Simulation summary

When cubic V$_{4}$SiTe$_{8}$ (F$\bar{4}$3m, #216) is calculated with GGA-PBEsol, the mass density is 6.716 g/cm^3, the average nearest-neighbor distance is 2.584 Å, the cell length a is 10.74 Å and the first-shell ⟨d⟩ at the Te site is 2.586 Å.
When ZrPtIn5 (P4/mmm) is calculated with r²SCAN, the mass density is 9.198 g/cm^3, the average nearest-neighbor distance is 2.872 Å, the cell length a is 4.627 Å, the unit cell dimension c is 7.254 Å and the mean bond length between the Pt site and its 8 nearest neighbours is 2.770 Å.
When trigonal YCu$_{3}$As$_{2}$ (P$\bar{3}$m1, #164) is calculated with r²SCAN, the mass density is 7.330 g/cm^3, the average nearest-neighbor distance is 2.550 Å, the cell length a is 4.089 Å, the unit cell dimension c is 6.716 Å and the mean bond length between the As site and its 3 nearest neighbours is 2.460 Å.
We ran rVV10 on PtSn2S5Se (P3m1) and found that its mass density is 5.492 g/cm^3, its average nearest-neighbor distance is 2.580 Å, its cell length a is 3.736 Å, its unit cell dimension c is 16.81 Å and its mean bond length between the Pt site and its 6 nearest neighbours is 2.505 Å.